DFT results

Q: What does DFT-PBEsol give for BaTaO₃ (Pm-3m)?
A: The average volume per atom is 13.6 A^3/atom.

Task: estimate the DFT-PBEsol result for a 2D sheet of BiSbN₂F₂ (on the lattice of BiAsN2F2).
Answer: ionisation energy 5.93 eV